DFT results

non-crystalline In–Ga–Zn oxide with [In]:[Ga]:[Zn] = 2:1:3, O atom (bonded to 3 In and 1 Zn; 3.56 Å from the defect) at an O vacancy (charge 0; the missing O was bonded to 3 In and 1 Zn; nearest metals In at 1.9 Å, Zn at 2.3 Å, In at 2.4 Å, In at 2.5 Å and Zn at 2.8 Å) by LAK on r²SCAN geometries (remark: such values missed their lab check; a learned potential made the glass; it may ionize in a larger cell) -> C_Q (e²qQ/h) of ¹⁷O 2.26 MHz
a-InZnO (In:Zn = 5:1), O atom (bonded to 3 In and 1 Zn; 3.11 Å from the defect) at interstitial H (charge -1; as H on metal; nearest metals In at 1.7 Å, In at 1.8 Å, In at 2.7 Å, Zn at 3.4 Å and Zn at 3.6 Å) by HSE06 on r²SCAN geometries (remark: such values missed their lab check; a learned potential made the glass; usually not the lowest form at this charge; the sign means little, as η is near 1) -> C_Q (e²qQ/h) of ¹⁷O 1.20 MHz